Calculated properties

| Compound | System | Functional | Remark | Initial-state chemical shift of the O 1s binding energy from its mean in the defect-free film [eV] | Initial-state O 1s core-level binding energy shift relative to the same atom in the defect-free structure [eV] |
|---|---|---|---|---|---|
| low-density amorphous InGaZnO4 (4.75 g/cm³) | O atom (bonded to 1 In, 1 Ga and 1 Zn; 3.89 Å from the defect) at interstitial H (charge -1; as a hydroxyl; nearest metals Zn at 2.4 Å, In at 2.7 Å, In at 2.8 Å, Zn at 2.9 Å and In at 2.9 Å) | r2SCAN | not checked against measurements; a learned potential made the glass; metals trap two of the electrons, and in HSE06 such forms are almost never as stable as charge +1; includes a lasting rearrangement of the glass; without the cell's charged background, about 0.2 eV higher per unit of positive charge; with the core hole its sign may differ | -0.05 | 0.42 |